{"compound": "CsAgPdCl6", "space_group": "F-43m", "method": "r²SCAN", "hole effective mass in the heaviest direction [mₑ]": 0.587, "VB1–VB2 splitting at the VBM [eV]": 0.00, "m*_max (electrons and holes, all directions) [mₑ]": 0.59, "heavier of the conduction- and valence-band DOS masses [mₑ]": 5.37}
{"compound": "ZnGa2SiN4", "space_group": "Pmn21", "method": "r²SCAN", "hole effective mass in the heaviest direction [mₑ]": 1.95, "VB1–VB2 splitting at the VBM [eV]": 0.42, "closest approach in energy of the next band to the lowest conduction band in the vicinity of the CBM [eV]": 2.23, "minimum energy spacing between the highest and second-highest valence bands near the band edge [eV]": 0.01}
{"compound": "GeF2", "space_group": "P212121, #19", "method": "r²SCAN", "hole effective mass in the heaviest direction [mₑ]": 2.64, "VB1–VB2 splitting at the VBM [eV]": 0.84, "closest approach in energy of the next band to the lowest conduction band in the vicinity of the CBM [eV]": 0.00, "minimum energy spacing between the highest and second-highest valence bands near the band edge [eV]": 0.46, "mean m* of the heavier charge carrier (r²SCAN) [mₑ]": 2.16, "⟨m*⟩(heavier carrier)/⟨m*⟩(lighter carrier) in r2SCAN": 1.73}
{"compound": "La4AuO4I3", "space_group": "Amm2, #38", "method": "r²SCAN", "hole effective mass in the heaviest direction [mₑ]": 5.86, "VB1–VB2 splitting at the VBM [eV]": 0.37, "closest approach in energy of the next band to the lowest conduction band in the vicinity of the CBM [eV]": 0.57, "minimum energy spacing between the highest and second-highest valence bands near the band edge [eV]": 0.20, "avg. in-plane m_h* from r2SCAN [mₑ]": 3.51}
{"compound": "chalcopyrite-type CuFeSe2", "method": "r²SCAN", "hole effective mass in the heaviest direction [mₑ]": 1.40, "VB1–VB2 splitting at the VBM [eV]": 0.09, "closest approach in energy of the next band to the lowest conduction band in the vicinity of the CBM [eV]": 0.06, "minimum energy spacing between the highest and second-highest valence bands near the band edge [eV]": 0.01}
{"compound": "AuScO2", "space_group": "R-3m, #166", "method": "r²SCAN", "hole effective mass in the heaviest direction [mₑ]": 1.70, "VB1–VB2 splitting at the VBM [eV]": 1.47, "closest approach in energy of the next band to the lowest conduction band in the vicinity of the CBM [eV]": 1.18, "minimum energy spacing between the highest and second-highest valence bands near the band edge [eV]": 1.37, "heavier-carrier mean m* [mₑ]": 0.64, "mean effective mass ratio max(m_e*, m_h*)/min(m_e*, m_h*)": 1.30}
{"compound": "K2CrAs", "space_group": "Cmcm", "method": "r2SCAN+rVV10", "hole effective mass in the heaviest direction [mₑ]": 4.77, "VB1–VB2 splitting at the VBM [eV]": 0.00, "closest approach in energy of the next band to the lowest conduction band in the vicinity of the CBM [eV]": 0.00, "minimum energy spacing between the highest and second-highest valence bands near the band edge [eV]": 0.00}
{"compound": "ZnAlSbSe", "space_group": "Pmm2, #25", "method": "r2SCAN+rVV10", "hole effective mass in the heaviest direction [mₑ]": 2.03, "VB1–VB2 splitting at the VBM [eV]": 0.97, "closest approach in energy of the next band to the lowest conduction band in the vicinity of the CBM [eV]": 1.25, "minimum energy spacing between the highest and second-highest valence bands near the band edge [eV]": 0.50, "heavier-carrier mean m* [mₑ]": 0.32}